DFT results

Compound	Symmetry	Method	Remark	E_f [eV per atom]
Ga2BiSbS4	P2	r²SCAN+rVV10	doubtful: it includes the strain energy of another functional's geometry	-0.5
TiNbSi4C6	#25	MACE-MPA-0 (machine-learned potential)	-	-0.1
ordered Cd0.6Zn0.2Hg0.2Se0.8Te0.2	#8	vdW-DF	doubtful: it includes the strain energy of another functional's geometry	-0.5
Ga6N4PAs	#156	PET-OMAD-S (machine-learned potential)	-	-0.3
Cs2Sb2OTe3	#1	LDA	doubtful: it includes the strain energy of another functional's geometry	-0.7
Y2C	#194	optPBE-vdW	-	-0.4
RbScZnBr4Cl2	#5	HSE06	-	-1.8
MnPd5	#123	MACE-MPA-0 (machine-learned potential)	not the ground state	-0.1
Hf3InN4	#221	PBEsol	-	-1.2
RuGe	#166	optB88-vdW	doubtful: it includes the strain energy of another functional's geometry	0.3
Ag5Sn2	#123	MACE-MPA-0 (machine-learned potential)	-	0.0
Ca2TlIO6	#146	PBEsol	-	-1.7